Calculated properties

aqueous [TeO2(C6H4O2)(OH)2]²⁻ (octahedral, singlet, ligand bound by 2 phenolic O; ligand, in any protonation state: catecholate) was studied in B3LYP-D4/C-PCM with no outer waters, where its shortest bond length from Te to the ligand's phenolic O equals 2.099 Å, its longest bond length from Te to the ligand's phenolic O equals 2.114 Å, its minimum Te–O(oxo) distance equals 1.863 Å, its longest Te–oxo distance equals 1.868 Å and its r(Te-OH) equals 2.039 Å.
An O atom (bonded to 2 In and 2 Ga at 1.85 to 2.36 Å) in amorphous 1:2:1 indium-gallium-zinc oxide (pristine, quenched model 5) was studied in r2SCAN with semicore states (remark: such values missed their lab check; a learned potential made the glass), where its C_Q(¹⁷O) equals -2.10 MHz.
An ordered monolayer of the phosphonic acid C11H26NO3P (R-PO(OH)2 → RPO3H* + ½ H2, R = 11-aminoundecyl) on bare Co(0001) was studied in rev-vdW-DF2 (remark: not checked against measurements; a small difference, which magnifies errors), where its incremental reaction energy per added molecule (3.17 → 3.81 nm⁻², negative if exothermic) equals -2.3 eV and its incremental reaction energy per added molecule (3.81 → 4.76 nm⁻², negative if exothermic) equals -3.1 eV.
Within optB88-vdW//rev-vdW-DF2, Ni(iPr-amd)2* → Ni(CH3CH(CH3)NC(CH3)NC(CH3)CH3)(iPr-amd)* + H* on the mixed Al/Ni-terminated NiAl(110) surface bearing 2.4 CH3 per nm² (1.64 nm² cell, iPr-amd: N,N'-diisopropylacetamidinate) (remark: the same calculation in rev-vdW-DF2 missed its lab check on clean surfaces' barriers; the barrier may be far too high, as the path may not begin at the reactant's lowest pose; the surface itself rearranges) is found to have an activation energy (E_a) relative to the adsorbed reactant state of 1.29 eV.
An O atom (neighbours Zn at 1.85 Å (which has 3 O), Ga at 1.87 Å (4 O), Ga at 1.91 Å (4 O); 1.99 Å from the defect) at an O vacancy (charge +2; the missing O was bonded to 1 Ga and 2 Zn; nearest metals Zn at 1.8 Å, Ga at 1.9 Å, Zn at 2.2 Å, Ga at 3.1 Å and Zn at 3.4 Å) in amorphous Ga-Zn-O with Ga:Zn = 1:2 was studied in HSE06 on r2SCAN geometries (remark: such values missed their lab check; a learned potential made the glass; includes a lasting rearrangement of the glass), where its C_Q(¹⁷O) equals 6.06 MHz and its electric field gradient asymmetry parameter equals 0.17.
Within GGA-PBEsol, Ni (Fm-3m) (in shear on (001) along [110], other stresses relaxed) is found to have a lowest phonon frequency on a small supercell's q-grid at shear strain γ = 14% (zone-center acoustic modes omitted, negative for an unstable mode) of 1.87 THz.
Within transition-state theory on PBEsol, one adsorbed Mn atom on a (111)-oriented Rh substrate compressed by 3% along both in-plane directions (remark: not checked against measurements) is found to have a rate constant k_hop(25 °C) per path, easiest direction of 2.7e+10 s⁻¹ and a rate constant k_hop(100 °C) per path, easiest direction of 6.5e+10 s⁻¹.
Within r²SCAN, a pair made of a selenium-on-phosphorus substitution and a magnesium-on-indium substitution in zinc-blende InP (No. 216) (charge state 0) (remark: such values missed their lab check, which had only other elements; one k-point can split like atoms by about 0.3 eV) is found to have a P 2p core-electron binding energy shift ΔCEBE referenced to defect-free bulk (initial-state model, mean of 3 atoms at a distance of 3.1 Å from the defect centre) of -0.46 eV, an In 3d core-electron binding energy shift ΔCEBE referenced to defect-free bulk (initial-state model, mean of 3 atoms at a distance of 3.4 Å from the defect centre) of 0.35 eV, an In 3d core-electron binding energy shift ΔCEBE referenced to defect-free bulk (initial-state model, mean of 5 atoms at a distance of 4.3 Å from the defect centre) of -0.07 eV, an In 3d core-electron binding energy shift ΔCEBE referenced to defect-free bulk (initial-state model, mean of 3 atoms at a distance of 5.2 Å from the defect centre) of -0.10 eV and a P 2p core-electron binding energy shift ΔCEBE referenced to defect-free bulk (initial-state model, mean of 2 atoms at a distance of 5.3 Å from the defect centre) of 0.11 eV.
dissociative ionization of gaseous AsH2(NiPr2) into AsH(NiPr2) + H⁺ + 2 e⁻ by electron impact was studied in CCSD(T)//ωB97X-D3(BJ) (remark: not checked against measurements), where its thermochemical threshold at 0 K equals 16.37 eV.
Within RPBE ΔSCF on r2SCAN+rVV10 geometries, a Cl atom (bonded to Nb, and to 2 Ru of the surface) of intact adsorbed NbCl5 on Ru(0001)-(2×2) with 0.25 ML of O in hcp sites (adsorption density 0.99 nm⁻²) (remark: its lab check passed, but had no case like this) is found to have a Cl 2p3/2 binding energy (referenced to the Fermi level, calibrated to one measured line) of 198.79 eV.
Within LAK on r2SCAN geometries, an O atom (bonded to 4 Zn; 2.91 Å from the defect) at interstitial H (charge -1; as H on metal; nearest metals In at 1.8 Å, Zn at 2.2 Å, Zn at 2.5 Å, In at 2.7 Å and In at 3.0 Å) in amorphous In-Zn oxide (In:Zn = 2:1) (remark: such values missed their lab check; a learned potential made the glass; usually not the lowest form at this charge; includes a lasting rearrangement of the glass) is found to have a C_Q(¹⁷O) of -1.60 MHz.
A pair made of an aluminum-on-silicon substitution and an aluminum-on-silicon substitution in sinoite (Si2N2O) (charge +1, spin 3/2, about C1 symmetry, nucleus: Al with 1 O at 1.67 Å and 3 N at 1.79 to 1.89 Å, part of the defect, 1.88 Å from the atom with the most spin) was studied in PBEsol on HSE06 geometries (remark: not a gapped ground state in this method; the isotropic part lacks core polarization), where its isotropic hyperfine parameter a for ²⁷Al equals -11.3 MHz and its axial part b of the aluminum-27 hyperfine interaction (A∥ = A_iso + 2b) equals 0.35 MHz.
an undercoordinated Ge atom (three bonds to Si, one dangling bond) near the boundary between SiO2 and the (001) surface of relaxed Si0.75Ge0.25 (0.5 Å into the Si0.75Ge0.25 from interface 2, total charge 0, reaction: Ge• + NH3 → Ge-NH2 + H) was studied in r2SCAN+rVV10 (remark: one path at one site in one model; the bonds that change differ from those named; the released atom ends up bonded, not free; the products have a lower arrangement; not checked against measurements), where its reverse activation energy equals 0.40 eV.
the reactant complex of the gas-phase oxidative addition Rh(Me-amd)(CO) + HF → RhH(Me-amd)F(CO) (singlet; Me-amd: N,N'-dimethylacetamidinate) was studied in r2SCAN-D4//ωB97X-D3(BJ) (remark: not checked against measurements), where its enthalpy relative to the separated reactants at 298 K equals -40.8 kJ/mol.
Within r²SCAN, In2O3 (Ia-3) doped with bromine to 9.5×10²⁰ cm⁻³ (2.08% of the oxygen sites) (periodic neutral impurities, r2SCAN lattice of the undoped host, spin-orbit coupling neglected) (remark: not checked against measurements) is found to have a rigid-band E_F − E_CBM of the pure host at equal electron concentration of 1.207 eV and a density of states at E_F with the host bands unperturbed and E_F shifted to give the same electron concentration of 1.6e+21 per eV per cm³.
a Ge dangling bond (backed by two Si and one Ge) near the interface of SiO2 on relaxed Si0.25Ge0.75(001) (0.9 Å into the Si0.25Ge0.75 from interface 1, total charge 0, reaction: Ge-H + H2O → Ge-OH + H2) was studied in HISS + transition-state theory with a kT/h prefactor (remark: one path at one site in one model; the products have a lower arrangement; not checked against measurements), where its log10(k_rev/s⁻¹) with zero-point energy correction at 125 °C equals -2.1 and its log10(k_rev/s⁻¹) with zero-point energy correction at 400 °C equals 4.3.